r2SCAN predicts that the Cu_Ir + N_i defect complex in Ir (No. 225) (supercell, N_sites = 108) has a distance between the copper and nitrogen atoms in the most energetically favorable arrangement found of 1.83 Å.
rev-vdW-DF2 gives the reaction Co(EtCp)2* → Co(EtCp)* + (EtCp)* on Si-terminated CoSi2(111) precovered with 4.7 I per nm² (surface cell area 1.49 nm²) (remark: this method missed its lab check on clean surfaces' barriers; DFT didn't follow the whole path) an energy of the activated complex relative to the reactant in the gas phase of 0.88 eV.
HSE06-D3(BJ)//r2SCAN+rVV10 predicts that a neutral S atom on As's site in clean GaAs(001) with the β2(2×4) reconstruction (2.55 nm² surface cell) (remark: r2SCAN+rVV10 missed its lab check; includes a rearrangement of the surface; the reference has a trapped carrier, so it depends on that one's depth) has a segregation energy from the seventh atomic layer to the third atomic layer (a threefold site next to one anion) (negative if favourable) of -1.09 eV.
HSE06 gives Ge on Al's site in α-Al2O3 (R-3c) (net spin 1 μB at charge -2 and 0 μB at charge -3) (remark: one charge is never the lowest (negative U)) a (2-/3-) charge transition level above the VBM of 7.75 eV and a (2-/3-) charge transition level below the CBM of 0.37 eV.
RPBE on rescaled rev-vdW-DF2 geometries gives O absorbed interstitially just under the Si-terminated Mo3Si(110) surface (10.3 O/nm² adlayer (7 per cell), weakest-bound atom placed in its most stable position at most 2.15 Å beneath the surface, all others adsorbed) (remark: the same calculation in rev-vdW-DF2 missed its lab check on pure metals; metastable, as a structure with another adatom moved lies over 1 eV lower) a ΔE relative to on-surface O of 2.10 eV.
DD-RSH-CAM predicts that erbium replacing magnesium in rutile MgF2 (No. 136) (remark: a lower state may be missing; this method missed its lab check on levels) has a zero-phonon line (ZPL) for hole capture at q = 0 of 12.27 eV, a relaxation energy E_rel (hole capture, initial charge 0) of 1.65 eV, a mean phonon energy of the q → q + 1 hole-capture transition with q = 0 of 58 meV, a lower-bound Huang-Rhys factor for capture of a hole by the defect with charge 0 of 28.2, a classical NMP hole-capture barrier (initial charge state 0) of 17.09 eV and a peak photon energy emitted if hole capture by the 0 charge state is radiative of 10.62 eV.
TASK gives nitrogen on the oxygen site near the interface of a-HfO2 on a-InGaZn4O7 (interface 2, depth 0.2 Å into a-InGaZn4O7, CN(Hf) = 2, CN(Zn) = 1) (remark: one site in one model; includes a wider rearrangement of the stack; not converged with the cell's size; the same calculation in HSE06 missed its lab check) a defect effective U parameter centered on charge state +4 of 1.07 eV, a defect effective U parameter centered on charge state +3 of 0.41 eV and a defect effective U parameter centered on charge state +2 of -0.44 eV.
DD-PBE0 on HSE06 geometries gives scandium replacing hafnium adjacent to niobium replacing hafnium in m-HfO2 (charge -1, spin 1/2, about C1 symmetry, nucleus: Hf with 7 O at 2.05 to 2.26 Å, 3.29 Å from the atom with the most spin) (remark: hardly checked against measurements for such a metal; the isotropic part lacks core polarization) a ¹⁷⁷Hf Fermi contact hyperfine interaction of 8.10 MHz and a ¹⁷⁷Hf anisotropic hyperfine parameter b (A∥ = a + 2b) of 0.30 MHz.
LAK with a full core hole on r2SCAN geometries gives an O atom (neighbours In at 2.06 Å (which has 4 O), In at 2.07 Å (4 O), In at 2.17 Å (6 O); 2.48 Å from the defect) at an O vacancy (charge +2; the missing O was bonded to 3 In; nearest metals In at 2.1 Å, In at 2.2 Å, In at 2.4 Å, Ga at 3.2 Å and In at 3.3 Å) in amorphous InGaZnO4 (remark: such values missed their lab check; a learned potential made the glass) a ΔE_onset (O K-edge XAS, relative to the same atom without the defect) of -0.11 eV and an O K-edge XAS centroid shift vs. the same atom in the defect-free structure of -0.22 eV.
PBEsol predicts that the band of the bend of CH bonded to two C and Hf (mixed with the C-C stretch of CH bonded to two C and Hf; the 4th highest in wavenumber of 6 such; 2 modes per cell) at the reacting site before the step O-H* + (O)2Hf(C5H5)(NMe2)* → (O)3Hf(C5H5)* + HNMe2 (earlier: HfCp(NMe2)3 binds at O-H and loses NMe2 as HNMe2, then the grafted group loses NMe2 as HNMe2 to another O-H) on amorphous SiO2 slab bearing 4.1 OH per square nanometer of surface (cell area 1.5 nm²) (remark: not checked against measurements; one small patch, and a learned potential made the glass; rough, from few k-points) has an infrared intensity per cell, sum of the two in-plane polarizations of 46 km/mol.
HSE06 on r2SCAN geometries gives a Zn atom (bonded to 3 O; to 4 O without the defect; 2.38 Å from the defect) at an O vacancy holding one H (charge +1; as H on metal; the missing O was bonded to 4 Zn; nearest metals Zn at 1.7 Å, Zn at 1.9 Å, Zn at 2.1 Å, Zn at 2.4 Å and Zn at 3.4 Å) in non-crystalline Ga-Zn oxide of metal composition Ga:Zn = 1:2 (remark: such values missed their lab check; a learned potential made the glass) a ⁶⁷Zn quadrupole coupling constant (C_Q) of 47.5 MHz.
DD-PBE0 on HSE06 geometries predicts that nickel replacing silicon in zinc blende SiGe (an ordered alloy, charge -1, spin 1/2, about Cs symmetry, nucleus: Si with 4 Ge at 2.40 to 2.43 Å, 3.71 Å from the atom with the most spin, mean of 2 alike) (remark: not the lowest state that a search found; not HSE06's ground state; the isotropic part lacks core polarization) has a ²⁹Si a_iso of -16.2 MHz and a silicon-29 dipolar hyperfine coupling constant (A∥ − A_iso)/2 of -1.97 MHz.